Compound & Space group & Theory & Result \\
\hline
BaPtSb & I41md & r²SCAN+rVV10 & unscreened plasma frequency 3.12 eV; root mean square (RMS) electron velocity on the Fermi surface 4.69 ×10⁵ m/s; electrical resistivity times electron MFP 24.7 ×10⁻¹⁶ Ω m²; minimum plasma frequency 2.67 eV; highest plasma frequency ωp in any direction 3.33 eV; ρ0λ along the best axis 21.3 ×10⁻¹⁶ Ω m² \\
Fe₃AuO & Cmcm, #63 & r2SCAN & unscreened plasma frequency 4.05 eV; root mean square (RMS) electron velocity on the Fermi surface 4.74 ×10⁵ m/s; electrical resistivity times electron MFP 17.5 ×10⁻¹⁶ Ω m²; minimum plasma frequency 3.03 eV; highest plasma frequency ωp in any direction 4.97 eV; ρ0λ along the best axis 13.6 ×10⁻¹⁶ Ω m² \\
Rh₆PdPt & P4/mmm, #123 & r2SCAN & unscreened plasma frequency 7.51 eV; root mean square (RMS) electron velocity on the Fermi surface 4.40 ×10⁵ m/s; electrical resistivity times electron MFP 4.18 ×10⁻¹⁶ Ω m²; minimum plasma frequency 7.23 eV; highest plasma frequency ωp in any direction 7.65 eV; ρ0λ along the best axis 4.05 ×10⁻¹⁶ Ω m² \\
Sr₂PdAg₃Zn₄ & P4̄m2, #115 & r2SCAN & unscreened plasma frequency 5.33 eV; root mean square (RMS) electron velocity on the Fermi surface 7.27 ×10⁵ m/s; electrical resistivity times electron MFP 13.3 ×10⁻¹⁶ Ω m²; minimum plasma frequency 4.11 eV; highest plasma frequency ωp in any direction 5.85 eV; ρ0λ along the best axis 10.9 ×10⁻¹⁶ Ω m² \\
YbRhIn & Pnma, #62 & r2SCAN & unscreened plasma frequency 3.13 eV; root mean square (RMS) electron velocity on the Fermi surface 2.92 ×10⁵ m/s; electrical resistivity times electron MFP 15.8 ×10⁻¹⁶ Ω m²; minimum plasma frequency 2.79 eV; highest plasma frequency ωp in any direction 3.55 eV; ρ0λ along the best axis 12.1 ×10⁻¹⁶ Ω m² \\
CrMnCuAu & I-4m2 & r2SCAN & unscreened plasma frequency 5.23 eV; root mean square (RMS) electron velocity on the Fermi surface 6.01 ×10⁵ m/s; electrical resistivity times electron MFP 11.5 ×10⁻¹⁶ Ω m²; minimum plasma frequency 4.87 eV; highest plasma frequency ωp in any direction 5.88 eV; ρ0λ along the best axis 8.93 ×10⁻¹⁶ Ω m² \\
Ta₂NbIn & P4/mmm, #123 & r2SCAN & unscreened plasma frequency 3.67 eV; root mean square (RMS) electron velocity on the Fermi surface 4.64 ×10⁵ m/s; electrical resistivity times electron MFP 18.7 ×10⁻¹⁶ Ω m²; minimum plasma frequency 3.35 eV; highest plasma frequency ωp in any direction 4.25 eV; ρ0λ along the best axis 13.9 ×10⁻¹⁶ Ω m² \\
CaFeRhAs₂ & I4̄m2, #119 & r2SCAN & unscreened plasma frequency 1.90 eV; root mean square (RMS) electron velocity on the Fermi surface 1.87 ×10⁵ m/s; electrical resistivity times electron MFP 29.6 ×10⁻¹⁶ Ω m² \\